Computed values

[PBEsol on HSE06 geometries] anatase (TiO2), Cr_{Ti}, charge +1, spin 1/2, about Cs symmetry, nucleus: Ti with 6 O at 1.87 to 2.02 Å, 3.0 Å from the atom with the most spin, mean of 2 alike (remark: not checked against measurements): ⁴⁷Ti quadrupolar coupling constant = 10.9 MHz